First-principles data

1. tetragonal Sc2Mn2CSi2 (I4/mmm, No. 139), (100)-oriented surface, 5.7 Å thick: r²SCAN+rVV10 magnetic moment 0.84 μB/atom
2. rhombohedral ScVO3 (R-3, No. 148), (10-11)-oriented surface, 8.5 Å thick: PBEsol magnetic moment 0.40 μB/atom
3. monoclinic Li3OsO4 (C2/m, No. 12), (010)-oriented surface, 5.8 Å thick: HSE06 (remark: not the ground state) magnetic moment 0.12 μB/atom
4. orthorhombic Ni2Co3Ru5 (Amm2, No. 38): r2SCAN magnetic moment 0.72 μB/atom